An O atom (bonded to 1 Ga and 2 Zn at 1.78 to 1.93 Å) in melt-quenched amorphous InGaZnO4 (quench rate 270 K/ps) (quenched structure 1, no defects) was studied in r2SCAN with semicore states (remark: such values missed their lab check; a learned potential made the glass), where its quadrupole coupling C_Q of ¹⁷O equals 5.30 MHz.

Within HSE06 on r2SCAN geometries, an O atom (bonded to 3 In and 1 Zn at 1.97 to 2.22 Å) in amorphous In-Zn oxide (In:Zn = 1:1) (defect-free, quenched sample 3) (remark: such values missed their lab check; a learned potential made the glass) is found to have a quadrupole coupling C_Q of ¹⁷O of -1.95 MHz.

Within HSE06 on r2SCAN geometries, an O atom (bonded to 1 In and 3 Zn; 3.33 Å from the defect) at an O vacancy holding two H (charge +2; as one H on metal and a hydroxyl; the missing O was bonded to 2 In and 2 Zn; nearest metals Zn at 1.9 Å, In at 2.0 Å, In at 2.3 Å, Zn at 3.0 Å and Zn at 3.5 Å) in amorphous indium-zinc oxide (1:2 In:Zn) (remark: such values missed their lab check; a learned potential made the glass) is found to have a quadrupole coupling C_Q of ¹⁷O of 1.89 MHz.

Within LAK on r2SCAN geometries, an O atom (bonded to 3 In and 1 Zn; 3.28 Å from the defect) at interstitial H (charge +1; as a hydroxyl; nearest metals Zn at 2.4 Å, In at 2.7 Å, In at 2.7 Å, Zn at 2.8 Å and In at 2.9 Å) in amorphous indium-zinc oxide (2:1 In:Zn) (remark: such values missed their lab check; a learned potential made the glass; includes a lasting rearrangement of the glass) is found to have a quadrupole coupling C_Q of ¹⁷O of 2.49 MHz.

Within r2SCAN, an O atom (bonded to 3 Ga; 3.86 Å from the defect) at interstitial H (charge -1; as H on metal; nearest metals Zn at 1.7 Å, Ga at 1.7 Å, Zn at 3.1 Å, Ga at 3.2 Å and Zn at 3.2 Å) in amorphous Ga-Zn oxide (Ga:Zn = 5:1) (remark: such values missed their lab check; a learned potential made the glass; usually not the lowest form at this charge; includes a lasting rearrangement of the glass) is found to have a quadrupole coupling C_Q of ¹⁷O of 3.00 MHz and a field-gradient asymmetry η of 0.75.

Within r2SCAN with semicore states, an O atom (bonded to 3 Ga at 1.86 to 2.02 Å) in Ga2O3 (amorphous) (quenched structure 1, no defects) (remark: such values missed their lab check; a learned potential made the glass) is found to have a quadrupole coupling C_Q of ¹⁷O of 4.30 MHz.

An O atom (neighbours Ga at 1.90 Å (which has 3 O), Ga at 2.14 Å (4 O), In at 2.19 Å (6 O), In at 2.37 Å (6 O); 2.61 Å from the defect) at an O vacancy (charge 0; the missing O was bonded to 1 In and 2 Ga; nearest metals Ga at 1.6 Å, Ga at 1.9 Å, In at 2.0 Å, Ga at 3.2 Å and In at 3.2 Å) in amorphous indium-gallium oxide (3:1 In:Ga) was studied in LAK on r2SCAN geometries (remark: such values missed their lab check; a learned potential made the glass), where its quadrupole coupling C_Q of ¹⁷O equals -2.33 MHz and its field-gradient asymmetry η equals 0.26.

An O atom (bonded to 4 In at 2.15 to 2.30 Å) in a-InGaZnO (In:Ga:Zn = 10:1:1) (quenched structure 3, no defects) was studied in LAK on r2SCAN geometries (remark: such values missed their lab check; a learned potential made the glass), where its quadrupole coupling C_Q of ¹⁷O equals -1.17 MHz.

An O atom (bonded to 1 In, 1 Ga and 1 Zn; 2.79 Å from the defect) at an O vacancy (charge +2; the missing O was bonded to 1 In, 1 Ga and 2 Zn; nearest metals In at 2.2 Å, Zn at 2.6 Å, Zn at 2.8 Å, Ga at 2.9 Å and Zn at 3.0 Å) in a-InGaZnO (In:Ga:Zn = 5:1:6) was studied in r2SCAN (remark: such values missed their lab check; a learned potential made the glass; the structure isn't a minimum in HSE06), where its quadrupole coupling C_Q of ¹⁷O equals 3.07 MHz and its field-gradient asymmetry η equals 0.50.

An O atom (bonded to 1 In and 3 Zn; 3.27 Å from the defect) at an O vacancy (charge 0; the missing O was bonded to 4 Zn; nearest metals Zn at 1.4 Å, Zn at 1.7 Å, Zn at 2.1 Å, Zn at 2.5 Å and Zn at 3.6 Å) in amorphous indium-zinc oxide (1:5 In:Zn) was studied in r2SCAN (remark: such values missed their lab check; a learned potential made the glass), where its quadrupole coupling C_Q of ¹⁷O equals -2.04 MHz and its field-gradient asymmetry η equals 0.53.

An O atom (bonded to 3 In and 1 Ga; to 2 In and 1 Ga without the defect; 2.81 Å from the defect) at an O vacancy holding one H (charge +1; as H on metal; the missing O was bonded to 4 In; nearest metals In at 2.1 Å, In at 2.2 Å, In at 2.3 Å, Ga at 3.3 Å and In at 3.6 Å) in amorphous indium-gallium oxide (1:2 In:Ga) was studied in LAK on r2SCAN geometries (remark: such values missed their lab check; a learned potential made the glass), where its quadrupole coupling C_Q of ¹⁷O equals 5.04 MHz.

Within LAK on r2SCAN geometries, an O atom (bonded to 1 Ga and 3 Zn at 1.97 to 2.05 Å) in a-InGaZnO (In:Ga:Zn = 1:1:4) (quenched structure 2, no defects) (remark: such values missed their lab check; a learned potential made the glass) is found to have a quadrupole coupling C_Q of ¹⁷O of -2.13 MHz.

Within r2SCAN, an O atom (bonded to 2 In and 1 Ga at 1.92 to 2.10 Å) in a-InGaZnO (In:Ga:Zn = 2:2:1) (quenched structure 3, no defects) (remark: such values missed their lab check; a learned potential made the glass) is found to have a quadrupole coupling C_Q of ¹⁷O of 4.56 MHz and a field-gradient asymmetry η of 0.44.

Within LAK on r2SCAN geometries, an O atom (bonded to 2 In, 1 Ga and 1 Zn; to 2 In and 1 Zn without the defect; 2.56 Å from the defect) at an O vacancy holding one H (charge -1; as H on metal; the missing O was bonded to 2 In and 1 Ga; nearest metals Ga at 1.7 Å, In at 2.1 Å, Zn at 2.7 Å, In at 3.4 Å and Zn at 3.5 Å) in a-InGaZnO (In:Ga:Zn = 4:2:3) (remark: such values missed their lab check; a learned potential made the glass; it may ionize in a larger cell; metals trap two of the electrons, and in HSE06 such forms are almost never as stable as charge +1; includes a lasting rearrangement of the glass) is found to have a quadrupole coupling C_Q of ¹⁷O of -2.81 MHz.

Within r2SCAN, an O atom (bonded to 2 In and 2 Zn at 2.06 to 2.20 Å) in amorphous In-Zn oxide (In:Zn = 1:3) (defect-free, quenched sample 1) (remark: such values missed their lab check; a learned potential made the glass) is found to have a quadrupole coupling C_Q of ¹⁷O of -3.61 MHz and a field-gradient asymmetry η of 0.73.

Within HSE06 on r2SCAN geometries, an O atom (bonded to 1 In and 2 Ga; 2.69 Å from the defect) at interstitial H (charge -1; as a hydroxyl; nearest metals Ga at 2.5 Å, In at 2.5 Å, Ga at 2.6 Å, Ga at 3.0 Å and Ga at 3.0 Å) in amorphous In-Ga-Zn oxide (In:Ga:Zn = 2:3:1) (remark: such values missed their lab check; a learned potential made the glass; it may ionize in a larger cell; metals trap two of the electrons, and in HSE06 such forms are almost never as stable as charge +1) is found to have a quadrupole coupling C_Q of ¹⁷O of 5.62 MHz.